Task: estimate the PBEsol ΔSCF on r2SCAN geometries result for As<sub>Ge</sub>–V<sub>Ge</sub> in argutite (germanium oxide) (charge -3, atom: As with 6 O at 1.71 to 1.95 Å, part of the defect) (remark: such values missed their lab check).
Answer: As 3d BE shift referenced to the arsenic-on-germanium defect with charge +1 -1.73 eV